Simulation summary

formula, system, functional, remark, result
interstitial H in amorphous InGaZnO4 (cooled at 3 K/ps), 168-atom sample no. 3, DD-PBE0 + transition-state theory with r2SCAN prefactors, "a learned potential made the glass; the activation energy is too high, to judge by measurements", log10 diffusion coefficient (cm²/s) of the defect with charge +1 at T = 100 °C -16.6; log10 diffusion coefficient (cm²/s) of the defect with charge +1 at T = 200 °C -13.5; log10 diffusion coefficient (cm²/s) of the defect with charge +1 at T = 300 °C -11.5; log10 diffusion coefficient (cm²/s) of the defect with charge +1 at T = 400 °C -10.1
an O vacancy in amorphous In-Ga-Zn oxide (In:Ga:Zn = 4:1:1), 174-atom sample no. 6, r2SCAN + transition-state theory, a learned potential made the glass; not checked against measurements, "log10 D (cm²/s) at 200 °C, EF at the CBM, with trapping in charge state 0 -10.5; log10 D (cm²/s) at 300 °C, EF at the CBM, with trapping in charge state 0 -9.1; log10 D (cm²/s) at 400 °C, EF at the CBM, with trapping in charge state 0 -8.1"
"O-site vacancy in amorphous quaternary In–Ga–Zn–O, In:Ga:Zn = 2:3:1", mean over samples, HSE06 + transition-state theory with r2SCAN prefactors, a learned potential made the glass; not checked against measurements, log10 diffusion coefficient (cm²/s) of the defect with charge +2 at T = 100 °C -22.0; log10 diffusion coefficient (cm²/s) of the defect with charge +2 at T = 200 °C -17.6; log10 diffusion coefficient (cm²/s) of the defect with charge +2 at T = 300 °C -14.8; log10 diffusion coefficient (cm²/s) of the defect with charge +2 at T = 400 °C -12.8
interstitial H in amorphous In-Zn oxide (In:Zn = 1:1), mean over samples, HISS + transition-state theory with r2SCAN prefactors, "a learned potential made the glass; the activation energy is too high, to judge by measurements", log10 diffusion coefficient (cm²/s) of the defect with charge +1 at T = 100 °C -18.1; log10 diffusion coefficient (cm²/s) of the defect with charge +1 at T = 200 °C -14.5; log10 diffusion coefficient (cm²/s) of the defect with charge +1 at T = 300 °C -12.2; log10 diffusion coefficient (cm²/s) of the defect with charge +1 at T = 400 °C -10.6
V_O in a-In-Zn-O (In:Zn = 1:3), mean over samples, HISS + transition-state theory with r2SCAN prefactors, a learned potential made the glass; not checked against measurements, "log10 D (cm²/s) at 100 °C, EF at the CBM, with trapping in charge state 0 -22.3; log10 D (cm²/s) at 200 °C, EF at the CBM, with trapping in charge state 0 -17.6; log10 D (cm²/s) at 300 °C, EF at the CBM, with trapping in charge state 0 -14.6; log10 D (cm²/s) at 400 °C, EF at the CBM, with trapping in charge state 0 -12.5"
"O-site vacancy in amorphous quaternary In–Ga–Zn–O, In:Ga:Zn = 1:1:2", 162-atom sample no. 5, DD-PBE0 + transition-state theory with r2SCAN prefactors, a learned potential made the glass; not checked against measurements, log10 diffusion coefficient (cm²/s) of the defect with charge +2 at T = 100 °C -18.7; log10 diffusion coefficient (cm²/s) of the defect with charge +2 at T = 200 °C -15.1; log10 diffusion coefficient (cm²/s) of the defect with charge +2 at T = 300 °C -12.7; log10 diffusion coefficient (cm²/s) of the defect with charge +2 at T = 400 °C -11.1
V_O in a-In-Zn-O (In:Zn = 2:1), 168-atom sample no. 1, r2SCAN + transition-state theory, a learned potential made the glass; not checked against measurements, log10 diffusion coefficient (cm²/s) of the defect with charge +2 at T = 100 °C -11.4; log10 diffusion coefficient (cm²/s) of the defect with charge +2 at T = 200 °C -9.1; log10 diffusion coefficient (cm²/s) of the defect with charge +2 at T = 300 °C -7.6; log10 diffusion coefficient (cm²/s) of the defect with charge +2 at T = 400 °C -6.6
H interstitial in amorphous In-Sn-Zn-O (In:Sn:Zn = 3:1:2), 145-atom sample no. 1, HISS + transition-state theory with r2SCAN prefactors, "a learned potential made the glass; the activation energy is too high, to judge by measurements", log10 diffusion coefficient (cm²/s) of the defect with charge +1 at T = 100 °C -17.7; log10 diffusion coefficient (cm²/s) of the defect with charge +1 at T = 200 °C -14.4; log10 diffusion coefficient (cm²/s) of the defect with charge +1 at T = 300 °C -12.3; log10 diffusion coefficient (cm²/s) of the defect with charge +1 at T = 400 °C -10.8
V_O in a-Ga-Zn-O (Ga:Zn = 5:1), 174-atom sample no. 4, r2SCAN + transition-state theory, a learned potential made the glass; not checked against measurements, log10 diffusion coefficient (cm²/s) of the defect with charge +2 at T = 100 °C -21.2; log10 diffusion coefficient (cm²/s) of the defect with charge +2 at T = 200 °C -17.0; log10 diffusion coefficient (cm²/s) of the defect with charge +2 at T = 300 °C -14.2; log10 diffusion coefficient (cm²/s) of the defect with charge +2 at T = 400 °C -12.3
V_O in a-Ga-Zn-O (Ga:Zn = 1:1), 162-atom sample no. 4, r2SCAN + transition-state theory, a learned potential made the glass; not checked against measurements; corrected for the glass's own relaxation, "log10 D (cm²/s) at 100 °C, EF at the CBM, with trapping in charge state 0 -24.8; log10 D (cm²/s) at 200 °C, EF at the CBM, with trapping in charge state 0 -19.9; log10 D (cm²/s) at 300 °C, EF at the CBM, with trapping in charge state 0 -16.8; log10 D (cm²/s) at 400 °C, EF at the CBM, with trapping in charge state 0 -14.6"
an O vacancy in amorphous In-Ga-Zn oxide (In:Ga:Zn = 3:1:2), 168-atom sample no. 3, r2SCAN + transition-state theory, a learned potential made the glass; not checked against measurements; corrected for the glass's own relaxation, log10 diffusion coefficient (cm²/s) of the defect with charge +2 at T = 100 °C -18.8; log10 diffusion coefficient (cm²/s) of the defect with charge +2 at T = 200 °C -15.1; log10 diffusion coefficient (cm²/s) of the defect with charge +2 at T = 300 °C -12.7; log10 diffusion coefficient (cm²/s) of the defect with charge +2 at T = 400 °C -11.1
"H_i defect in amorphous In-Ga oxide, cation ratio In:Ga = 1:5", 180-atom sample no. 8, HISS + transition-state theory with r2SCAN prefactors, "a learned potential made the glass; the activation energy is too high, to judge by measurements", log10 diffusion coefficient (cm²/s) of the defect with charge +1 at T = 100 °C -17.6; log10 diffusion coefficient (cm²/s) of the defect with charge +1 at T = 200 °C -13.9; log10 diffusion coefficient (cm²/s) of the defect with charge +1 at T = 300 °C -11.6; log10 diffusion coefficient (cm²/s) of the defect with charge +1 at T = 400 °C -9.9
H interstitial in amorphous In-Ga-Zn-O (In:Ga:Zn = 1:3:6), 154-atom sample no. 1, HSE06 + transition-state theory with r2SCAN prefactors, "a learned potential made the glass; the activation energy is too high, to judge by measurements", "log10 D (cm²/s) at 100 °C, EF at the CBM, with trapping in charge state -1 -17.6; log10 D (cm²/s) at 200 °C, EF at the CBM, with trapping in charge state -1 -14.1; log10 D (cm²/s) at 300 °C, EF at the CBM, with trapping in charge state -1 -11.9; log10 D (cm²/s) at 400 °C, EF at the CBM, with trapping in charge state -1 -10.4"
H interstitial in amorphous In-Ga-Zn-O (In:Ga:Zn = 1:4:1), 174-atom sample no. 7, HSE06 + transition-state theory with r2SCAN prefactors, "a learned potential made the glass; the activation energy is too high, to judge by measurements", "log10 D (cm²/s) at 100 °C, EF at the CBM, with trapping in charge state -1 -18.7; log10 D (cm²/s) at 200 °C, EF at the CBM, with trapping in charge state -1 -15.2; log10 D (cm²/s) at 300 °C, EF at the CBM, with trapping in charge state -1 -12.9; log10 D (cm²/s) at 400 °C, EF at the CBM, with trapping in charge state -1 -11.3"
"H_i defect in amorphous In-Zn oxide, cation ratio In:Zn = 1:2", mean over samples, HSE06 + transition-state theory with r2SCAN prefactors, "a learned potential made the glass; the activation energy is too high, to judge by measurements", "log10 D (cm²/s) at 100 °C, EF at the CBM, with trapping in charge state -1 -17.9; log10 D (cm²/s) at 200 °C, EF at the CBM, with trapping in charge state -1 -14.3; log10 D (cm²/s) at 300 °C, EF at the CBM, with trapping in charge state -1 -12.0; log10 D (cm²/s) at 400 °C, EF at the CBM, with trapping in charge state -1 -10.4"
V_O in a-Ga-Zn-O (Ga:Zn = 1:5), 150-atom sample no. 7, DD-PBE0 + transition-state theory with r2SCAN prefactors, a learned potential made the glass; not checked against measurements; corrected for the glass's own relaxation, "log10 D (cm²/s) at 100 °C, EF at the CBM, with trapping in charge state 0 -30.1; log10 D (cm²/s) at 200 °C, EF at the CBM, with trapping in charge state 0 -24.1; log10 D (cm²/s) at 300 °C, EF at the CBM, with trapping in charge state 0 -20.1; log10 D (cm²/s) at 400 °C, EF at the CBM, with trapping in charge state 0 -17.3"